Q: What does GGA-PBE give for MgVPI in P4/mmm?
A: The highest spin magnetic moment among all atomic sites is 2.556 Bohr magnetons.